With HSE06, we obtain for TiMnSr2O6 (P4/mmm) a largest absolute integrated magnetization in any Mn atomic sphere of 2.56 Bohr magnetons.